DFT results

Q: What does DFT-r2SCAN give for ordered PbS0.2Te0.8 (R-3m, No. 166) (+2.25% biaxial strain parallel to (11-20), zero out-of-plane strain)?
A: The mean nearest-neighbor separation is 3.221 angstrom, the minimum first-shell coordination distance d_min of S is 3.070 angstrom and the d_max from S to its first coordination shell is 3.155 angstrom.

Task: estimate the DFT-HSE06 result for the lithium yttrium titanium oxide LiYTi2O6 (R3, No. 146) ([11-20] axis strained by +1%, remaining dimensions unchanged).
Answer: mean nearest-neighbor separation 1.925 angstrom, minimum first-shell coordination distance d_min of Y 2.225 angstrom and d_max from Y to its first coordination shell 2.370 angstrom

Q: What does r2SCAN+D3(BJ) give for Ta2WMoSe8 (P-6m2) (+1.6% uniaxial strain along [11-20], other dimensions held)?
A: The mean nearest-neighbor separation is 2.559 angstrom, the minimum first-shell coordination distance d_min of Ta is 2.575 angstrom and the d_max from Ta to its first coordination shell is 2.587 angstrom.

Task: estimate the DFT-PBEsol result for GeTiO4 (C2, No. 5) (keeping the GeSiO4 lattice) (remark: doubtful).
Answer: mean nearest-neighbor separation 1.752 angstrom

Q: What does DFT-PBEsol give for the yttrium iron indium sulfide Y3FeInS7 (P63, No. 173) (keeping the La3FeInS7 lattice)?
A: The mean nearest-neighbor separation is 2.519 angstrom and the mean bond length between the Y site and its 7 nearest neighbours is 2.872 angstrom.

Q: What does DFT-r2SCAN give for Co3Zn4 (R-3m) (on the lattice of Ir3Zn4)?
A: The mean nearest-neighbor separation is 2.530 angstrom and the average Co-site bond length (first coordination sphere) is 2.688 angstrom.

Task: estimate the DFT-r2SCAN result for the zirconium aluminum oxide Zr3AlO (Cmcm, No. 63) (+1.5% biaxial strain parallel to (001), zero out-of-plane strain).
Answer: mean nearest-neighbor separation 2.425 angstrom, minimum first-shell coordination distance d_min of Al 2.854 angstrom and d_max from Al to its first coordination shell 2.945 angstrom

Q: What does DFT-r2SCAN give for the zirconium germanide Zr3Ge4 (Cmcm, No. 63) (+2% biaxial strain parallel to (100), zero out-of-plane strain)?
A: The mean nearest-neighbor separation is 2.753 angstrom, the minimum first-shell coordination distance d_min of Ge is 2.700 angstrom and the d_max from Ge to its first coordination shell is 3.038 angstrom.

Task: estimate the DFT-r2SCAN result for D022 VAl3 (I4/mmm) (+1.2% shear strain between [100] and [001]).
Answer: mean nearest-neighbor separation 2.644 angstrom, minimum first-shell coordination distance d_min of V 2.646 angstrom and d_max from V to its first coordination shell 2.801 angstrom

Task: estimate the DFT-r2SCAN result for ordered W0.75Mo0.25O3 (Pmm2, No. 25) (+1% biaxial strain parallel to (010), zero out-of-plane strain).
Answer: mean nearest-neighbor separation 1.824 angstrom, minimum first-shell coordination distance d_min of Mo 1.707 angstrom and d_max from Mo to its first coordination shell 1.904 angstrom

Task: estimate the DFT-r2SCAN result for V2CSb (P63/mmc, No. 194) (+4.5% biaxial strain parallel to (0001), zero out-of-plane strain).
Answer: mean nearest-neighbor separation 2.317 angstrom, minimum first-shell coordination distance d_min of V 2.116 angstrom and d_max from V to its first coordination shell 2.116 angstrom

Q: What does DFT-r2SCAN give for Cd4Se3Te (Cm) (+2.4% biaxial strain in the (100) plane, other dimensions held)?
A: The mean nearest-neighbor separation is 2.720 angstrom, the minimum first-shell coordination distance d_min of Se is 2.693 angstrom and the d_max from Se to its first coordination shell is 2.743 angstrom.

Q: What does r2SCAN+D3(BJ) give for C10H10F6IN2P (C2/m, No. 12) (-1.5% biaxial strain parallel to (100), zero out-of-plane strain)?
A: The mean nearest-neighbor separation is 1.262 angstrom, the minimum first-shell coordination distance d_min of P is 1.617 angstrom and the d_max from P to its first coordination shell is 1.619 angstrom.

Q: What does DFT-r2SCAN give for the scandium indium nitride Sc2InN (R-3m, No. 166) ([0001] axis strained by +2%, remaining dimensions unchanged)?
A: The mean nearest-neighbor separation is 2.482 angstrom, the minimum first-shell coordination distance d_min of In is 3.185 angstrom and the d_max from In to its first coordination shell is 3.274 angstrom.

Task: estimate the rVV10 result for C9H14Br6N2O4 (P21) (on the lattice of C9H14Cl6N2O4).
Answer: mean nearest-neighbor separation 1.295 angstrom and average Br-site bond length (first coordination sphere) 1.979 angstrom

Q: What does DFT-PBEsol give for AlB2-type CrB2 (P6/mmm) (+2% biaxial strain in the (0001) plane, other dimensions held)?
A: The mean nearest-neighbor separation is 1.918 angstrom, the minimum first-shell coordination distance d_min of Cr is 2.276 angstrom and the d_max from Cr to its first coordination shell is 2.276 angstrom.

Q: What does DFT-HSE06 give for Li2Au2SeS (C2/m) (+1% biaxial strain in the (010) plane, other dimensions held)?
A: The mean nearest-neighbor separation is 2.406 angstrom and the minimum first-shell coordination distance d_min of Li is 2.447 angstrom.

Q: What does DFT-r2SCAN give for the lutetium sulfide Lu2S3 (Pnma, No. 62) ([001] axis strained by +2%, remaining dimensions unchanged)?
A: The mean nearest-neighbor separation is 2.721 angstrom, the minimum first-shell coordination distance d_min of S is 2.694 angstrom and the d_max from S to its first coordination shell is 2.828 angstrom.

Q: What does DFT-PBEsol give for NiMoO4 (Cmcm) (spins up-up-down-down)?
A: The mean nearest-neighbor separation is 1.807 angstrom.

Q: What does DFT-r2SCAN give for the Nb-Mo-Al compound Nb2MoAl12 (Cm, No. 8) ([010] axis strained by +1%, remaining dimensions unchanged)?
A: The mean nearest-neighbor separation is 2.653 angstrom, the minimum first-shell coordination distance d_min of Mo is 2.588 angstrom and the d_max from Mo to its first coordination shell is 2.841 angstrom.

Task: estimate the DFT-PBEsol result for the yttrium gold zinc germanide YAuZn2Ge (I4mm, No. 107) (keeping the CaAuZn2Ge lattice).
Answer: mean nearest-neighbor separation 2.638 angstrom and mean bond length between the Y site and its 16 nearest neighbours 3.316 angstrom

Q: What does r2SCAN+rVV10 give for SnZnSSe (P63mc, No. 186) (+1% biaxial strain parallel to (0001), zero out-of-plane strain)?
A: The mean nearest-neighbor separation is 2.499 angstrom, the minimum first-shell coordination distance d_min of Sn is 2.628 angstrom and the d_max from Sn to its first coordination shell is 2.805 angstrom.

Task: estimate the DFT-r2SCAN result for the molybdenum chromium carbide Mo2Cr2C3 (C2/m, No. 12) (keeping the Ti2Cr2C3 lattice).
Answer: mean nearest-neighbor separation 1.989 angstrom and mean bond length between the Mo site and its 5 nearest neighbours 2.151 angstrom

Task: estimate the DFT-r2SCAN result for ScHfYTi5 (Amm2) (on the lattice of ScHfZrTi5).
Answer: mean nearest-neighbor separation 2.914 angstrom and mean bond length between the Y site and its 12 nearest neighbours 3.052 angstrom